| Formula | Symmetry | Case | Method | Remark | Result | observed |
|---|---|---|---|---|---|---|
| HfNi2Cu | No. 139 | - | HSEsol | - | electronic density of states near the Fermi level (within about 0.4 eV) 0.294 states/eV per atom | - |
| Ti6Bi2N | No. 164 | (0001) surface plane, 4.8 Å thick film | r2SCAN+rVV10+SOC | - | theoretical VBM–CBM gap 0.0 eV | - |
| Ti4Rh3 | No. 148 | neutral titanium vacancy (next to 8 Ti), 28-atom simulation cell, Rh-rich chemical potentials | PBEsol | - | defect formation energy 0.1 eV | - |
| CaSn2S3 | No. 139 | indium-for-tin substitution, site fraction 1/10 | optB88-vdW | - | theoretical widest band gap in the vicinity of the Fermi level 0.273 eV; theoretical energy separation between the highest filled and lowest empty states 0.000 eV | - |
| chalcopyrite cadmium tin diarsenide | - | phosphorus-for-arsenic substitution, site fraction 1/20 | r2SCAN | - | theoretical energy separation between the highest filled and lowest empty states 0.000 eV | - |
| LaZn3N3 | No. 194 | neutral lanthanum vacancy, 42-atom supercell | r2SCAN | doubtful: the moment doesn't fit the electron count, so bands are partly filled on this k-mesh | cell spin magnetic moment 1.136 μB; largest atomic spin magnetic moment 0.132 μB | - |
| M-yttrium orthotantalate | - | iridium-for-tantalum substitution, site fraction 1/4 | r2SCAN | - | cell spin magnetic moment 2 μB; largest atomic spin magnetic moment 0.906 μB | - |
| TiTaCo2Al4 | No. 99 | zinc-for-aluminum substitution (next to 4 Co and 4 Ti), dopant: Zn, 25% | PBEsol | - | electronic density of states near the Fermi level (within about 0.4 eV) 0.723 states/eV per atom | - |
| Nb3Si2 | P4/mbm | Sr substituting for Nb (6-fold site), 1 in 18 | HSE06 | - | electronic density of states near the Fermi level (within about 0.4 eV) 0.386 states/eV per atom | - |
| FePtPdNi | No. 119 | (1 0 0) surface plane, 3.8 Å thick film | BEEF-vdW | doubtful: it includes the strain energy of another functional's geometry | specific surface energy 1.8 J/m^2 | - |
| RuPt3 | No. 123 | (1 1 0) surface plane, 9.7 Å thick film | r2SCAN+SOC | - | work function φ 5.5 eV | - |
| ScMnSi | No. 129 | (1 0 0) surface plane, 9.4 Å thick film | MACE-MPA-0 (machine-learned potential) | - | specific surface energy 1.8 J/m^2 | - |
| NbMo3S4Se4 | P-6m2 | I substituting for Se (next to 3 Nb), 1 in 16 | BEEF-vdW | - | electronic density of states near the Fermi level (within about 0.4 eV) 0.211 states/eV per atom | - |
| τ-MnAl | P4/mmm | - | PBEsol | - | electronic density of states near the Fermi level (within about 0.4 eV) 0.599 states/eV per atom; spin polarisation near the Fermi level -40.92 %; largest atomic spin magnetic moment 2.253 μB | MnAl (τ, P4/mmm): ordered moment = 1.94 μB (for Mn) |
| Nb2WSi2 | P4/mbm | - | LDA | - | electronic density of states near the Fermi level (within about 0.2 eV) 0.573 states/eV per atom | - |
| CoPt4Ni4 | No. 139 | (1 0 0) surface plane, 7.9 Å thick film | HSE06 | doubtful: it includes the strain energy of another functional's geometry | specific surface energy 1.9 J/m^2 | - |
| Sc2PAs | P63/mmc | (11-20) surface, 9.4 Å film | PBEsol | - | electronic density of states near the Fermi level (within about 0.2 eV) 0.345 states/eV per atom | - |
| AgAuAl2O4 | P-6m2 | - | SevenNet-l3i5 (machine-learned potential) | - | average volume per atom 11 Å³/atom | - |
| In6GaAlN8 | Pm | neutral N vacancy (site 1 of 8), 32-atom cell, from the pure elements | r2SCAN | - | defect formation energy 2.5 eV | - |
| Hf3Ni2Si4 | C2/m | As substituting for Si (3-fold site), 1 in 12 | PET-OMat-S (machine-learned potential) | - | substitution energy 0.8 eV | - |
| dirhodium trioxide(II) | - | - | r2SCAN | - | theoretical widest band gap in the vicinity of the Fermi level 0.977 eV; theoretical energy separation between the highest filled and lowest empty states 0.977 eV | Rh2O3 (I, R-3c): band gap = 1.4 eV |
| NiCu3Al2 | P3m1 | - | vdW-DF | - | electronic density of states near the Fermi level (within about 0.4 eV) 0.510 states/eV per atom | - |
| Ga2SnTe | I-42d | (110) surface, 13.1 Å film | HSE06 | - | electron affinity (EA) 3.8 eV | - |
| Pd5Au | No. 12 | (0 1 0) surface plane, 4.1 Å thick film | HSE12s | - | work function φ 4.5 eV | - |